Calculated properties

Ti2NiAl5 (P2), at 16 GPa by DFT-PBEsol → lattice parameter along the a axis 4.531 Å, unit cell dimension b 5.366 Å, c 4.620 Å, theoretical density 4.473 g/cm³, mean NN distance 2.570 Å, minimum first-shell coordination distance d_min of Ti 2.539 Å
orthorhombic zinc germanium nitride, (001) biaxial strain, ε = -1.2% by DFT-PBE → longest Zn bond length in the first coordination shell 2.059 Å, strain perpendicular to the (001) plane 0.557 %
Re₂S₅SeTa, sheet, +2.4% in-plane uniaxial strain perpendicular to the shortest lattice vector by DFT-PBE (remark: doubtful) → work function 4.71 eV
CsAgO (I4/mmm) by SevenNet-0 (machine-learned potential) → E_form -0.80 eV atom⁻¹